Computed values

compound, symmetry, case, functional, work function [eV], experiment
Cr2W, #139, "(2 1 3) surface, spin polarisation off", DFT-r2SCAN, 4.26, -
Ir2TaGa, P4/mmm, (102) surface, DFT-r2SCAN, 5.00, -
CoNiSb2, P-3m1, (20-21) surface, DFT-r2SCAN, 4.64, -
Fe2Ni5Ga, Fmmm, (111) surface, DFT-r2SCAN, 4.49, -
Ga2ZnSc, #123, (1 1 1) surface, DFT-r2SCAN, 4.17, -
NiZr2P, #11, "(1 0 -1) surface, spin polarisation off", DFT-r2SCAN, 3.05, -
Ta4ZnB, P4/nbm, (201) surface, DFT-r2SCAN, 4.08, -
W5Ta4, #139, (3 1 0) surface, DFT-r2SCAN, 3.95, -
Mn4ThCaGe4, #65, (3 1 1) surface, DFT-r2SCAN, 3.86, -
W3Ta5, #123, (1 0 3) surface, DFT-r2SCAN, 4.54, -
Ni, -, "(1 1 1) surface, spin polarisation off", DFT-r2SCAN, 5.23, "work function 5.42 eV ((111) face, photoemission)"
tetragonal tungsten bronze Nb5Ba3O15, -, (1 0 1) surface, DFT-r2SCAN, 2.88, -
AlB2, #191, (0001) surface, r²SCAN+rVV10, 4.89, -
Er3Ni7Be2, R-3m, "(10-11) surface, no spin", DFT-r2SCAN, 3.22, -
GaNb3Si, #65, (1 1 0) surface, DFT-r2SCAN, 4.00, -
Zr4HfN, #15, (2 1 -1) surface, DFT-r2SCAN, 3.31, -
V3C, #63, (1 3 1) surface, DFT-r2SCAN, 3.84, -
ThGeTe, #139, (0 0 1) surface, DFT-r2SCAN, 4.91, -
Sn2Co, #12, (1 0 -1) surface, DFT-r2SCAN, 4.35, -
Ir3Ti5, #123, (1 0 4) surface, DFT-r2SCAN, 4.48, -
ordered Cs0.25K0.75, #194, (10-10) surface, r²SCAN+rVV10, 2.14, -
ordered Hf0.5Ti0.5Ru, #123, (1 0 1) surface, DFT-r2SCAN, 3.85, -
MoNb5, #12, (3 1 1) surface, DFT-r2SCAN, 4.55, -
Sr2GaN, Pnma, (210) surface, DFT-r2SCAN, 2.69, -
L12 NiFe3, -, (2 2 1) surface, DFT-r2SCAN, 4.40, -
Cu3Au-type InLa3, -, (1 1 0) surface, DFT-r2SCAN, 2.78, -
Hf2Sc3Sb3, #193, (11-22) surface, DFT-r2SCAN, 3.57, -
α-ZrSb2, -, (3 2 1) surface, DFT-r2SCAN, 4.24, -
Al2Fe3Mn4, #2, (0 1 1) surface, DFT-r2SCAN, 4.23, -
Bi3Ba6O2, #139, (0 0 1) surface, r²SCAN+rVV10, 3.30, -
Ti7Al2O15, #12, (0 0 1) surface, DFT-r2SCAN, 3.62, -
Pb3CuHf5, #193, (10-10) surface, DFT-r2SCAN, 4.33, -